{"formula": "gaseous Y(OSiMe3)3", "xc": "PBE0-D3(BJ)", "μ [D]": 0.49, "energy of the highest occupied molecular orbital [eV]": -7.59, "calculated E_LUMO − E_HOMO [eV]": 5.88, "ZPE [kJ/mol]": 902.3, "entropy at 298 K and standard pressure [J/(mol K)]": 827, "harmonic wavenumber of the most intense infrared absorption [cm^-1]": 958}
{"formula": "two-atom system of uncharged Zn and Kr in free space", "case": "most stable electronic state found, plus sign indicates excess positive charge on the Kr side", "xc": "scalar-relativistic r²SCAN", "dipole moment μ at an interatomic distance of 0.25 Å [D]": 6.59, "dipole moment μ at an interatomic distance of 0.3 Å [D]": 4.50, "dipole moment μ at an interatomic distance of 0.35 Å [D]": 4.40, "dipole moment μ at an interatomic distance of 0.4 Å [D]": 3.74, "dipole moment μ at an interatomic distance of 0.45 Å [D]": 3.00, "dipole moment μ at an interatomic distance of 0.5 Å [D]": 1.85}